DFT results

cubic potassium hexachloroniobate(V) (KNbCl6) (F-43m); r2SCAN+rVV10; V/N 29.1 Å³ per atom
tetragonal BeCu2S4Si (I-4); r2SCAN+rVV10; largest eigenvalue of κ_lat (r2SCAN, phonon BTE, T = 300 K) 8.50 W/m·K